Calculated properties

(210) surface of brookite (Pbca) TiO2, a the long axis, H2O chemical potential -1.0 eV versus a free molecule at 0 K, lowest-energy termination among those found / r2SCAN+rVV10 (remark: not checked against measurements) / water coverage: 5.5 H2O per nm²
(001) surface of rutile (P42/mnm) GeO2, at a water chemical potential of -1.5 eV relative to the isolated molecule at 0 K, lowest termination found / r2SCAN+rVV10 (remark: not checked against measurements) / water coverage: 5.2 H2O per nm²